Computed values

ZrBa2Li2Se3S2 (space group C2/m) by HSE06 (remark: doubtful: it includes the strain energy of another functional's geometry) -> ΔH_mix relative to Li2Ba2ZrS5 (C2/m) and Li2Ba2ZrSe5 (C2/m) 15.41 meV/atom